First-principles data

When the point defect Pb_Si in 4H-silicon carbide (P6_3mc) (4H polytype, hexagonal (h) Si site, neutral) is calculated with DFT-PBEsol (remark: from a small supercell, whose images affect the defect strongly), the radial distance R of the 3 nearest C atoms from Pb is 2.13 angstrom, the Pb–C stretching force constant for the 3 nearest C neighbors is 12.1 eV/Å², the distance between Pb and its 4th closest C neighbour is 2.15 angstrom and the Pb–C stretching force constant for the 4th nearest C atom is 11.1 eV/Å².